Simulation summary

| formula | space group | method | result |
|---|---|---|---|
| RhNiMgIn | Pmmm | DFT-HSE06 | density of states within about 0.4 eV of the Fermi energy 0.237 states/eV per atom; maximum phonon frequency at Γ (simulation cell) 319.3 cm^-1 |
| AlGa3TiO8 | Cm | DFT-r2SCAN | volume 10.9 Å³/atom |